Calculated properties

spiroffite-type Co2Te3O8 by r2SCAN+U -> magnetization M 0.00 μ_B/atom
Zn3MnSe4 (space group P-43m) by HSE06, on the structure from r2SCAN+rVV10 -> clamped-ion dielectric permittivity ε(∞) 5.87
Nd3PS2 (space group Immm) by DFT (r2SCAN) -> average volume per atom 24.5 Å3/atom
Zn3BeS4 (space group R3m) by B3LYP -> calculated smallest direct band-gap energy E_g,dir 3.86 eV, ρ_calc 3.60 g cm⁻³, formation energy with respect to competing phases 47 meV/atom
YCu4Zn8(110) slab (space group I4/mmm) by DFT (r2SCAN) -> specific surface energy 1.37 J m-2
LiNbO3-type LiUO3 by r2SCAN+U -> formation energy -3.17 eV atom⁻¹; vs measured: formation enthalpy -1522.3 kJ/mol (298.15 K)
AgZnGaTe3 (space group Cm) by r2SCAN with independent particles and HSE06's gap, at long wavelengths -> long-wavelength birefringence in the independent-particle approximation 0.051, static refractive index in the independent-particle approximation 2.93
Mg2Hg2TeSe3 (space group C2), gap: HSE06, wavelength: 1064, thickness: 500 by r2SCAN with independent particles and HSE06's gap, at long wavelengths -> static refractive index in the independent-particle approximation 2.568, long-wavelength birefringence in the independent-particle approximation 0.011